Relaxed structures from a DFT study of In on Ga's site next to a vacancy of Ga in GaN (P63mc)

They can include metastable forms and reference structures, such as a clean host or a free molecule. Learned potentials proposed many of the starting structures, and made any amorphous part.

A periodic cell (Ga76InN78, charge -3), relaxed in HSE06:
155
Lattice="11.1438 -2.7574 5.1846 -1.592 -8.2721 10.3692 6.3679 -5.5148 -10.3692" pbc="T T T"
N 7.958 -6.628 -8.493
Ga 6.396 -7.309 -7.793
N 6.353 -7.353 -5.826
N 9.549 -7.36 -5.825
N 12.712 -7.357 -5.825
N 4.74 -4.608 -5.782
Ga 6.37 -9.175 -5.201
Ga 9.552 -9.18 -5.197
Ga 4.779 -6.435 -5.176
Ga 7.954 -6.4 -5.219
Ga 11.12 -6.427 -5.194
N 6.374 -9.191 -3.251
N 9.558 -9.198 -3.238
N 12.726 -9.197 -3.227
N 15.898 -9.192 -3.231
N 7.953 -6.472 -3.211
N 4.771 -6.441 -3.217
N 11.122 -6.436 -3.23
N 3.17 -3.68 -3.227
N 6.331 -3.659 -3.217
Ga 7.953 -4.595 -2.69
Ga 4.788 -10.097 -2.599
Ga 7.96 -10.107 -2.599
Ga 11.139 -10.116 -2.587
Ga 14.33 -10.108 -2.59
Ga 6.37 -7.358 -2.587
Ga 9.537 -7.359 -2.591
Ga 12.71 -7.353 -2.592
Ga 15.912 -7.345 -2.554
Ga 4.773 -4.591 -2.593
N 6.523 -12.951 -0.706
N 7.96 -10.099 -0.663
N 4.787 -9.99 -0.681
N 7.964 -4.591 -0.677
N 3.223 -1.867 -0.665
N 11.141 -10.114 -0.632
N 14.32 -10.112 -0.633
N 9.555 -7.357 -0.633
N 12.723 -7.357 -0.634
N 3.171 -7.33 -0.633
N 6.375 -7.332 -0.632
N 4.778 -4.602 -0.634
N 11.151 -4.601 -0.643
Ga 8.015 -11.959 0.038
Ga 11.151 -11.955 0.023
Ga 14.33 -11.948 0.001
Ga 3.191 -9.171 0.016
Ga 6.385 -9.169 0.007
Ga 9.54 -9.199 0.02
Ga 12.73 -9.193 0.007
Ga 4.778 -6.432 0.003
Ga 7.966 -6.416 -0.017
Ga 11.139 -6.436 0.002
Ga 14.32 -6.437 0.007
Ga 3.193 -3.674 0.016
Ga 6.378 -3.68 -0.021
Ga 1.629 -0.954 0.036
In 4.846 -11.99 0.12
N 9.562 -14.709 1.948
N 14.337 -11.946 1.949
N 8.137 -11.85 1.879
N 7.963 -6.424 1.947
N 6.379 -3.675 1.944
N 9.552 -3.684 1.924
N 11.192 -11.956 1.967
N 6.368 -9.181 1.958
N 9.564 -9.152 1.965
N 12.733 -9.188 1.961
N 3.168 -9.143 1.962
N 1.582 -6.413 1.956
N 4.786 -6.436 1.958
N 11.147 -6.423 1.952
N 3.214 -3.703 1.96
N 4.63 -11.867 2.124
Ga 9.515 -12.853 2.582
Ga 12.753 -12.871 2.603
Ga 7.949 -10.157 2.581
Ga 4.773 -10.112 2.631
Ga 11.127 -10.118 2.587
Ga 14.324 -10.11 2.599
Ga 6.377 -7.362 2.589
Ga 3.177 -7.33 2.589
Ga 9.555 -7.34 2.595
Ga 12.728 -7.348 2.601
Ga 1.588 -4.561 2.575
Ga 4.788 -4.597 2.588
Ga 7.963 -4.593 2.587
Ga 11.146 -4.586 2.583
Ga 3.149 -1.803 2.577
Ga 6.359 -1.832 2.588
N 14.228 -15.691 4.499
N 1.595 -10.113 4.54
N 11.144 -10.108 4.549
N 6.368 -7.356 4.548
N 3.182 -7.341 4.543
N 1.591 -4.586 4.534
N 4.778 -4.6 4.546
N 7.941 -4.616 4.542
N 11.132 -4.589 4.519
N 9.565 -12.867 4.55
N 12.751 -12.872 4.558
N 4.77 -10.076 4.587
N 7.963 -10.098 4.55
N 9.554 -7.345 4.551
N 12.73 -7.34 4.553
N 6.37 -12.867 4.798
Ga 4.798 -11.963 5.126
Ga 12.717 -14.721 5.195
Ga 7.933 -11.963 5.152
Ga 11.143 -11.954 5.181
Ga 3.183 -9.185 5.185
Ga 6.373 -9.201 5.191
Ga 9.544 -9.192 5.178
Ga 12.725 -9.176 5.188
Ga 1.595 -6.419 5.169
Ga 4.779 -6.435 5.18
Ga 7.955 -6.443 5.187
Ga 11.141 -6.409 5.2
Ga 6.363 -3.676 5.184
Ga 9.536 -3.697 5.187
N 12.681 -14.714 7.144
N 11.15 -11.945 7.14
N 3.177 -9.182 7.133
N 9.547 -9.192 7.138
N 11.11 -6.45 7.145
N 1.607 -6.424 7.112
N 4.781 -6.435 7.131
N 7.951 -6.437 7.143
N 7.989 -11.931 7.162
N 6.369 -9.19 7.151
Ga 9.552 -12.865 7.768
Ga 12.752 -12.875 7.763
Ga 1.596 -10.113 7.774
Ga 4.767 -10.114 7.772
Ga 7.963 -10.115 7.78
Ga 11.143 -10.106 7.768
Ga 0.033 -7.366 7.76
Ga 3.188 -7.352 7.773
Ga 6.365 -7.356 7.781
Ga 9.547 -7.358 7.777
N 4.788 -10.11 9.731
N 7.967 -10.102 9.739
N 11.145 -10.108 9.726
N 3.236 -7.366 9.703
N 6.379 -7.351 9.731
N 9.551 -7.357 9.735
Ga 7.955 -11.954 10.339
Ga 11.149 -11.954 10.353
Ga 3.189 -9.191 10.368
Ga 6.369 -9.189 10.367
Ga 9.556 -9.19 10.379
N 11.149 -11.957 12.296
N 6.37 -9.19 12.316
N 9.561 -9.196 12.335
Ga 7.95 -10.124 12.949

A periodic cell (Ga76InN78, charge -2, net moment 1 μB), relaxed in HSE06:
155
Lattice="11.1438 -2.7574 5.1846 -1.592 -8.2721 10.3692 6.3679 -5.5148 -10.3692" pbc="T T T"
N 7.957 -6.615 -8.475
Ga 6.346 -7.393 -7.784
N 6.359 -7.36 -5.827
N 9.534 -7.357 -5.829
N 12.689 -7.348 -5.822
N 4.755 -4.606 -5.82
Ga 6.366 -9.198 -5.175
Ga 4.772 -6.444 -5.18
Ga 7.947 -6.445 -5.173
Ga 11.125 -6.433 -5.192
N 6.376 -9.195 -3.24
N 9.559 -9.189 -3.236
N 12.732 -9.194 -3.233
N 15.909 -9.21 -3.227
N 4.778 -6.442 -3.227
N 7.95 -6.442 -3.221
N 11.116 -6.428 -3.233
N 3.186 -3.682 -3.234
N 6.356 -3.675 -3.228
Ga 7.958 -10.109 -2.596
Ga 11.144 -10.114 -2.596
Ga 14.32 -10.125 -2.598
Ga 6.363 -7.374 -2.572
Ga 9.539 -7.355 -2.588
Ga 12.699 -7.353 -2.6
Ga 15.806 -7.382 -2.608
Ga 4.774 -4.605 -2.588
Ga 7.953 -4.598 -2.6
Ga 4.784 -10.13 -2.511
N 7.983 -10.093 -0.652
N 4.779 -9.948 -0.657
N 3.224 -1.897 -0.65
N 6.542 -12.967 -0.629
N 11.156 -10.108 -0.64
N 14.327 -10.117 -0.642
N 12.73 -7.354 -0.641
N 3.159 -7.324 -0.632
N 6.4 -7.33 -0.627
N 9.562 -7.345 -0.637
N 4.792 -4.616 -0.636
N 7.971 -4.584 -0.645
N 11.149 -4.592 -0.64
Ga 7.99 -11.952 -0.055
Ga 1.606 -0.941 -0.056
Ga 11.177 -11.951 0
Ga 14.343 -11.957 0.011
Ga 3.21 -9.21 -0.015
Ga 6.349 -9.218 -0.016
Ga 9.557 -9.188 -0.004
Ga 12.742 -9.192 0.001
Ga 4.782 -6.461 -0.008
Ga 7.969 -6.421 0.001
Ga 11.146 -6.428 0.002
Ga 14.317 -6.431 0.001
Ga 3.198 -3.704 -0.003
Ga 6.374 -3.68 0
N 9.551 -14.707 1.949
N 14.34 -11.952 1.946
N 8.115 -11.863 1.895
N 9.559 -3.675 1.942
N 11.187 -11.941 1.953
N 6.383 -9.182 1.96
N 9.578 -9.162 1.951
N 12.747 -9.189 1.953
N 3.142 -9.146 1.955
N 1.572 -6.426 1.954
N 4.781 -6.444 1.955
N 7.97 -6.422 1.957
N 11.154 -6.43 1.951
N 3.2 -3.719 1.954
N 6.376 -3.676 1.955
N 4.601 -11.853 2.165
In 6.38 -12.877 2.459
Ga 9.602 -12.861 2.583
Ga 12.766 -12.873 2.601
Ga 7.99 -10.078 2.583
Ga 11.156 -10.107 2.589
Ga 14.334 -10.127 2.607
Ga 4.744 -10.005 2.575
Ga 12.739 -7.352 2.594
Ga 3.166 -7.328 2.589
Ga 6.382 -7.347 2.586
Ga 9.563 -7.336 2.592
Ga 1.586 -4.596 2.592
Ga 4.794 -4.61 2.592
Ga 7.978 -4.58 2.607
Ga 11.144 -4.585 2.588
Ga 3.201 -1.883 2.582
Ga 6.382 -1.832 2.6
N 14.182 -15.705 4.524
N 9.546 -12.864 4.543
N 1.588 -10.108 4.546
N 4.767 -10.098 4.548
N 7.957 -10.111 4.544
N 11.136 -10.11 4.545
N 6.362 -7.364 4.544
N 9.548 -7.362 4.546
N 12.729 -7.351 4.547
N 3.178 -7.345 4.546
N 1.593 -4.595 4.543
N 4.778 -4.599 4.546
N 11.134 -4.616 4.531
N 6.361 -12.869 4.628
N 12.726 -12.862 4.551
N 7.946 -4.632 4.554
Ga 12.757 -14.72 5.166
Ga 11.149 -11.953 5.181
Ga 4.757 -11.945 5.181
Ga 7.96 -11.947 5.193
Ga 3.174 -9.183 5.185
Ga 6.365 -9.196 5.182
Ga 9.549 -9.195 5.183
Ga 12.727 -9.187 5.183
Ga 1.584 -6.432 5.199
Ga 4.777 -6.435 5.181
Ga 7.955 -6.444 5.183
Ga 11.137 -6.43 5.18
Ga 3.186 -3.68 5.181
Ga 6.38 -3.669 5.173
Ga 9.558 -3.642 5.167
N 12.669 -14.696 7.138
N 7.957 -11.946 7.147
N 11.13 -11.944 7.138
N 3.184 -9.191 7.134
N 6.364 -9.198 7.137
N 9.542 -9.203 7.135
N 11.124 -6.468 7.135
N 1.595 -6.43 7.137
N 4.781 -6.436 7.132
N 7.956 -6.449 7.138
Ga 9.546 -12.865 7.78
Ga 12.724 -12.863 7.771
Ga 1.589 -10.109 7.779
Ga 4.77 -10.111 7.781
Ga 7.956 -10.113 7.786
Ga 11.135 -10.111 7.782
Ga 3.181 -7.351 7.778
Ga 6.365 -7.36 7.778
Ga 9.542 -7.373 7.783
Ga -0.009 -7.345 7.877
N 4.788 -10.115 9.731
N 7.969 -10.105 9.731
N 11.143 -10.108 9.73
N 3.258 -7.358 9.718
N 6.394 -7.357 9.724
N 9.559 -7.362 9.729
Ga 7.965 -11.939 10.376
Ga 11.143 -11.94 10.384
Ga 3.184 -9.191 10.356
Ga 6.376 -9.193 10.379
Ga 9.557 -9.193 10.407
N 11.146 -11.949 12.322
N 6.371 -9.186 12.316
N 9.561 -9.196 12.338
Ga 7.977 -10.101 13.041

A periodic cell (Ga76InN78, net moment 3 μB), relaxed in HSE06:
155
Lattice="11.1438 -2.7574 5.1846 -1.592 -8.2721 10.3692 6.3679 -5.5148 -10.3692" pbc="T T T"
N 7.957 -6.59 -8.462
Ga 6.349 -7.39 -7.772
N 6.364 -7.356 -5.822
N 9.546 -7.356 -5.825
N 12.72 -7.35 -5.826
N 4.763 -4.6 -5.829
Ga 6.371 -9.191 -5.191
Ga 4.774 -6.431 -5.189
Ga 7.954 -6.442 -5.167
Ga 11.129 -6.432 -5.185
N 6.372 -9.195 -3.241
N 9.556 -9.191 -3.235
N 12.732 -9.192 -3.232
N 15.915 -9.198 -3.222
N 4.776 -6.44 -3.231
N 7.951 -6.446 -3.215
N 11.124 -6.432 -3.232
N 3.183 -3.683 -3.236
N 6.354 -3.673 -3.222
Ga 4.781 -10.118 -2.622
Ga 7.964 -10.104 -2.605
Ga 11.144 -10.113 -2.595
Ga 14.321 -10.111 -2.591
Ga 6.363 -7.36 -2.586
Ga 9.544 -7.354 -2.589
Ga 12.707 -7.355 -2.588
Ga 15.882 -7.331 -2.626
Ga 4.773 -4.601 -2.592
Ga 7.95 -4.598 -2.604
N 6.595 -12.998 -0.696
N 7.976 -10.091 -0.654
N 4.775 -9.886 -0.703
N 3.208 -1.866 -0.656
N 11.149 -10.111 -0.64
N 14.327 -10.112 -0.639
N 6.375 -7.352 -0.632
N 12.728 -7.355 -0.637
N 3.175 -7.345 -0.638
N 9.555 -7.347 -0.637
N 4.783 -4.609 -0.638
N 7.959 -4.595 -0.644
N 11.145 -4.596 -0.638
Ga 8.038 -11.904 -0.007
Ga 11.166 -11.947 -0.001
Ga 14.33 -11.948 -0.007
Ga 6.408 -9.186 0.03
Ga 9.569 -9.178 0.001
Ga 12.739 -9.191 0.001
Ga 4.777 -6.444 0.002
Ga 7.964 -6.427 0
Ga 11.144 -6.432 0.001
Ga 14.324 -6.439 -0.006
Ga 3.195 -3.698 -0.001
Ga 6.37 -3.679 -0.003
Ga 9.55 -3.68 -0.012
Ga 1.592 -1.008 -0.009
N 14.335 -11.951 1.945
N 4.608 -11.855 1.914
N 8.094 -11.871 1.909
N 9.553 -3.679 1.94
N 9.551 -14.705 1.951
N 11.176 -11.945 1.952
N 3.147 -9.153 1.963
N 6.376 -9.191 1.966
N 9.573 -9.166 1.952
N 12.742 -9.191 1.954
N 1.581 -6.427 1.953
N 4.78 -6.441 1.955
N 7.962 -6.429 1.955
N 11.149 -6.43 1.952
N 3.198 -3.706 1.951
N 6.373 -3.675 1.953
In 6.317 -12.84 2.505
Ga 9.59 -12.864 2.593
Ga 12.752 -12.868 2.593
Ga 4.739 -10.093 2.559
Ga 7.988 -10.079 2.601
Ga 11.151 -10.107 2.591
Ga 14.33 -10.113 2.592
Ga 6.371 -7.352 2.595
Ga 12.737 -7.353 2.589
Ga 3.175 -7.333 2.596
Ga 9.558 -7.339 2.592
Ga 1.59 -4.595 2.588
Ga 4.788 -4.606 2.591
Ga 7.963 -4.592 2.593
Ga 11.141 -4.596 2.579
Ga 3.199 -1.873 2.591
Ga 6.371 -1.837 2.59
N 14.127 -15.735 4.479
N 9.549 -12.866 4.547
N 12.726 -12.861 4.547
N 1.59 -10.11 4.549
N 4.771 -10.102 4.54
N 11.14 -10.108 4.546
N 6.367 -7.355 4.547
N 9.546 -7.357 4.546
N 12.735 -7.352 4.544
N 3.183 -7.345 4.547
N 1.594 -4.592 4.541
N 4.78 -4.596 4.545
N 7.956 -4.604 4.548
N 11.132 -4.614 4.53
N 7.959 -10.111 4.551
N 6.363 -12.869 4.653
Ga 12.7 -14.676 5.214
Ga 4.756 -11.941 5.188
Ga 7.959 -11.946 5.204
Ga 11.133 -11.942 5.188
Ga 14.287 -11.937 5.215
Ga 3.184 -9.188 5.176
Ga 6.36 -9.197 5.18
Ga 9.547 -9.192 5.187
Ga 12.729 -9.187 5.185
Ga 11.138 -6.45 5.184
Ga 1.595 -6.429 5.177
Ga 4.778 -6.433 5.181
Ga 7.955 -6.441 5.186
Ga 3.188 -3.678 5.181
Ga 6.369 -3.673 5.183
Ga 9.562 -3.712 5.212
N 12.679 -14.695 7.146
N 11.132 -11.944 7.14
N 3.183 -9.19 7.131
N 6.364 -9.194 7.137
N 9.543 -9.198 7.141
N 11.127 -6.461 7.136
N 1.597 -6.429 7.13
N 4.779 -6.433 7.133
N 7.956 -6.436 7.139
N 7.959 -11.947 7.156
Ga 0.006 -7.355 7.746
Ga 9.546 -12.869 7.779
Ga 12.722 -12.862 7.784
Ga 1.598 -10.118 7.762
Ga 4.771 -10.111 7.776
Ga 7.953 -10.112 7.779
Ga 11.138 -10.109 7.776
Ga 3.191 -7.355 7.763
Ga 6.366 -7.356 7.77
Ga 9.541 -7.366 7.777
N 4.778 -10.112 9.73
N 7.961 -10.109 9.735
N 11.145 -10.109 9.733
N 3.219 -7.36 9.713
N 6.378 -7.355 9.723
N 9.554 -7.357 9.733
Ga 11.144 -11.952 10.363
Ga 3.188 -9.194 10.364
Ga 6.366 -9.19 10.362
Ga 9.553 -9.194 10.361
N 11.144 -11.953 12.316
N 6.369 -9.187 12.314
N 9.558 -9.197 12.333
Ga 7.964 -10.109 12.929

A periodic cell (Ga76InN78, charge +1), relaxed in HSE06:
155
Lattice="11.1438 -2.7574 5.1846 -1.592 -8.2721 10.3692 6.3679 -5.5148 -10.3692" pbc="T T T"
N 7.958 -6.432 -8.418
Ga 6.371 -7.351 -7.777
N 6.372 -7.351 -5.824
N 9.55 -7.346 -5.827
N 12.733 -7.346 -5.824
N 4.781 -4.589 -5.823
Ga 6.404 -9.184 -5.179
Ga 4.792 -6.42 -5.181
Ga 7.961 -6.426 -5.187
Ga 11.14 -6.436 -5.18
N 6.37 -9.187 -3.228
N 9.529 -9.163 -3.248
N 12.75 -9.17 -3.248
N 15.927 -9.181 -3.231
N 4.775 -6.436 -3.231
N 7.951 -6.423 -3.234
N 11.143 -6.437 -3.229
N 3.181 -3.683 -3.232
N 6.36 -3.682 -3.231
Ga 4.786 -10.112 -2.584
Ga 7.958 -10.107 -2.594
Ga 14.324 -10.052 -2.569
Ga 11.144 -10.004 -2.605
Ga 6.367 -7.35 -2.59
Ga 9.54 -7.329 -2.592
Ga 12.743 -7.331 -2.591
Ga 15.925 -7.341 -2.591
Ga 4.767 -4.603 -2.591
Ga 7.956 -4.592 -2.59
N 11.15 -9.946 -0.688
N 6.331 -12.875 -0.642
N 4.778 -10.11 -0.635
N 7.964 -10.113 -0.639
N 14.333 -10.099 -0.631
N 3.183 -7.354 -0.635
N 6.366 -7.352 -0.637
N 9.539 -7.319 -0.64
N 12.754 -7.326 -0.641
N 4.771 -4.601 -0.639
N 7.956 -4.587 -0.637
N 11.156 -4.602 -0.643
N 3.16 -1.865 -0.642
Ga 7.905 -11.955 0
Ga 4.757 -11.95 0
In 11.112 -11.931 -0.041
Ga 14.435 -11.921 0.013
Ga 3.188 -9.191 0.004
Ga 6.368 -9.189 -0.001
Ga 9.531 -9.145 -0.002
Ga 12.756 -9.145 0.014
Ga 4.774 -6.438 0
Ga 7.949 -6.421 0.001
Ga 11.15 -6.432 -0.003
Ga 14.339 -6.419 0
Ga 3.173 -3.692 -0.002
Ga 6.358 -3.689 0.001
Ga 9.567 -3.706 0.002
Ga 1.58 -0.926 -0.002
N 9.556 -9.192 1.948
N 11.145 -6.437 1.95
N 6.367 -3.672 1.949
N 9.546 -14.706 1.957
N 7.957 -11.952 1.951
N 4.777 -11.947 1.951
N 14.338 -11.947 1.961
N 3.188 -9.189 1.953
N 6.372 -9.19 1.956
N 12.736 -9.193 1.96
N 1.597 -6.434 1.957
N 4.778 -6.432 1.957
N 7.958 -6.432 1.958
N 3.187 -3.675 1.95
N 9.555 -3.681 1.952
N 11.143 -11.951 2.078
Ga 6.364 -12.868 2.592
Ga 9.535 -12.876 2.623
Ga 12.751 -12.878 2.616
Ga 4.776 -10.111 2.58
Ga 7.967 -10.114 2.581
Ga 11.144 -10.095 2.623
Ga 14.327 -10.106 2.599
Ga 3.185 -7.355 2.585
Ga 6.368 -7.352 2.58
Ga 9.555 -7.353 2.582
Ga 12.733 -7.354 2.594
Ga 1.606 -4.597 2.589
Ga 4.777 -4.59 2.583
Ga 7.96 -4.589 2.581
Ga 11.142 -4.602 2.593
Ga 3.177 -1.838 2.592
Ga 6.359 -1.837 2.596
N 14.317 -15.629 4.547
N 6.367 -12.861 4.546
N 1.597 -10.104 4.54
N 4.776 -10.109 4.533
N 7.968 -10.111 4.536
N 3.184 -7.354 4.538
N 9.554 -7.359 4.534
N 12.729 -7.362 4.545
N 1.608 -4.595 4.539
N 4.783 -4.584 4.536
N 7.96 -4.589 4.531
N 11.136 -4.602 4.546
N 9.544 -12.871 4.567
N 12.746 -12.872 4.561
N 11.143 -10.104 4.568
N 6.366 -7.349 4.563
Ga 6.371 -9.193 5.133
Ga 4.771 -6.425 5.14
Ga 7.965 -6.429 5.131
Ga 12.733 -14.707 5.189
Ga 11.145 -11.952 5.179
Ga 4.779 -11.944 5.182
Ga 7.958 -11.947 5.187
Ga 3.186 -9.194 5.166
Ga 9.551 -9.19 5.185
Ga 12.736 -9.193 5.19
Ga 1.589 -6.432 5.169
Ga 11.143 -6.438 5.179
Ga 3.187 -3.666 5.17
Ga 6.376 -3.667 5.167
Ga 9.551 -3.678 5.182
N 12.742 -14.702 7.139
N 7.964 -11.96 7.14
N 11.147 -11.952 7.135
N 6.371 -9.434 7.065
N 3.169 -9.21 7.12
N 9.561 -9.196 7.142
N 1.558 -6.425 7.12
N 11.158 -6.433 7.134
N 4.543 -6.296 7.077
N 8.177 -6.312 7.061
Ga 9.563 -12.875 7.775
Ga 12.74 -12.865 7.772
Ga 1.572 -10.126 7.776
Ga 4.721 -10.13 7.8
Ga 8.016 -10.139 7.804
Ga 11.159 -10.122 7.774
Ga -0.022 -7.359 7.777
Ga 3.094 -7.402 7.765
Ga 9.607 -7.387 7.802
N 4.764 -10.113 9.737
N 7.993 -10.146 9.736
N 11.148 -10.115 9.726
N 3.042 -7.437 9.681
N 9.605 -7.362 9.736
N 6.522 -7.442 9.915
Ga 11.149 -11.951 10.366
Ga 6.395 -9.297 10.383
Ga 3.146 -9.229 10.381
Ga 9.567 -9.2 10.381
N 11.138 -11.951 12.321
N 6.367 -9.202 12.33
N 9.542 -9.19 12.326
Ga 7.961 -10.12 12.969

A periodic cell (Ga76InN78, charge +1, net moment 2 μB), relaxed in HSE06:
155
Lattice="11.1438 -2.7574 5.1846 -1.592 -8.2721 10.3692 6.3679 -5.5148 -10.3692" pbc="T T T"
N 7.954 -6.598 -8.468
Ga 6.348 -7.399 -7.77
N 6.365 -7.355 -5.824
N 9.544 -7.356 -5.83
N 12.716 -7.353 -5.831
N 4.764 -4.6 -5.821
Ga 6.373 -9.194 -5.195
Ga 7.955 -6.452 -5.158
Ga 4.774 -6.441 -5.182
Ga 11.124 -6.431 -5.188
N 6.376 -9.192 -3.245
N 9.557 -9.19 -3.238
N 12.733 -9.191 -3.236
N 15.915 -9.203 -3.227
N 4.777 -6.438 -3.231
N 7.953 -6.444 -3.214
N 11.124 -6.43 -3.237
N 3.184 -3.683 -3.236
N 6.355 -3.673 -3.218
Ga 4.783 -10.109 -2.643
Ga 7.967 -10.103 -2.611
Ga 11.143 -10.113 -2.599
Ga 14.312 -10.124 -2.593
Ga 6.365 -7.358 -2.589
Ga 9.545 -7.355 -2.59
Ga 12.696 -7.357 -2.591
Ga 15.81 -7.381 -2.585
Ga 4.773 -4.601 -2.59
Ga 7.953 -4.597 -2.6
N 6.609 -13.005 -0.701
N 7.977 -10.09 -0.658
N 4.776 -9.862 -0.711
N 3.21 -1.866 -0.659
N 11.15 -10.11 -0.644
N 14.328 -10.111 -0.643
N 12.73 -7.354 -0.642
N 3.177 -7.34 -0.643
N 6.374 -7.348 -0.636
N 9.556 -7.346 -0.64
N 4.784 -4.607 -0.64
N 7.959 -4.594 -0.645
N 11.147 -4.597 -0.64
Ga 8.055 -11.898 -0.014
Ga 11.17 -11.945 -0.005
Ga 14.33 -11.948 -0.011
Ga 6.426 -9.17 0.025
Ga 9.575 -9.176 -0.002
Ga 12.739 -9.19 -0.003
Ga 4.778 -6.438 0.001
Ga 7.969 -6.424 -0.003
Ga 11.145 -6.432 -0.001
Ga 14.316 -6.434 0.002
Ga 3.195 -3.701 -0.004
Ga 6.371 -3.679 -0.005
Ga 9.551 -3.681 -0.016
Ga 1.595 -1.024 -0.016
N 9.547 -14.703 1.949
N 8.101 -11.864 1.903
N 11.18 -11.942 1.948
N 14.334 -11.947 1.942
N 9.574 -9.165 1.949
N 12.742 -9.189 1.95
N 1.579 -6.429 1.949
N 11.15 -6.43 1.949
N 3.198 -3.71 1.947
N 9.553 -3.681 1.937
N 3.149 -9.155 1.957
N 6.38 -9.189 1.961
N 4.78 -6.443 1.953
N 7.965 -6.429 1.95
N 6.372 -3.676 1.95
N 4.618 -11.861 2.124
In 6.397 -12.885 2.546
Ga 9.604 -12.863 2.59
Ga 12.753 -12.866 2.586
Ga 7.996 -10.073 2.605
Ga 11.153 -10.104 2.588
Ga 14.328 -10.109 2.586
Ga 4.747 -10.006 2.601
Ga 12.737 -7.353 2.587
Ga 3.171 -7.323 2.594
Ga 6.377 -7.34 2.594
Ga 9.561 -7.338 2.59
Ga 1.589 -4.597 2.585
Ga 4.788 -4.607 2.589
Ga 7.962 -4.593 2.586
Ga 11.142 -4.598 2.573
Ga 3.205 -1.886 2.588
Ga 6.368 -1.839 2.582
N 14.107 -15.747 4.471
N 9.548 -12.865 4.543
N 12.727 -12.861 4.545
N 1.592 -10.111 4.548
N 4.772 -10.102 4.549
N 11.14 -10.107 4.543
N 6.367 -7.357 4.543
N 9.546 -7.357 4.543
N 12.735 -7.352 4.541
N 3.184 -7.348 4.543
N 1.595 -4.593 4.538
N 4.779 -4.597 4.541
N 7.952 -4.606 4.542
N 11.131 -4.615 4.527
N 7.96 -10.111 4.55
N 6.364 -12.868 4.665
Ga 12.676 -14.672 5.206
Ga 4.756 -11.941 5.206
Ga 7.968 -11.94 5.214
Ga 11.13 -11.938 5.186
Ga 14.272 -11.918 5.208
Ga 3.176 -9.183 5.184
Ga 6.371 -9.192 5.189
Ga 9.55 -9.191 5.187
Ga 12.726 -9.184 5.182
Ga 11.138 -6.455 5.182
Ga 1.596 -6.428 5.174
Ga 4.778 -6.433 5.179
Ga 7.956 -6.445 5.184
Ga 3.188 -3.68 5.179
Ga 6.364 -3.677 5.181
Ga 9.555 -3.735 5.205
N 12.681 -14.696 7.14
N 11.135 -11.946 7.138
N 3.184 -9.191 7.131
N 6.365 -9.196 7.14
N 9.544 -9.2 7.14
N 11.126 -6.462 7.133
N 1.6 -6.428 7.127
N 4.781 -6.433 7.129
N 7.957 -6.44 7.136
N 7.96 -11.946 7.158
Ga 0.013 -7.358 7.732
Ga 9.548 -12.869 7.779
Ga 12.719 -12.859 7.787
Ga 1.6 -10.119 7.76
Ga 4.772 -10.11 7.779
Ga 7.955 -10.111 7.783
Ga 11.137 -10.109 7.776
Ga 3.195 -7.354 7.759
Ga 6.365 -7.357 7.769
Ga 9.541 -7.369 7.777
N 4.779 -10.112 9.73
N 7.962 -10.108 9.739
N 11.145 -10.11 9.734
N 3.222 -7.361 9.709
N 6.379 -7.355 9.72
N 9.554 -7.357 9.734
Ga 11.142 -11.952 10.361
Ga 3.19 -9.195 10.362
Ga 6.365 -9.189 10.359
Ga 9.554 -9.194 10.359
N 11.146 -11.955 12.314
N 6.366 -9.186 12.312
N 9.558 -9.196 12.343
Ga 7.957 -10.113 12.908
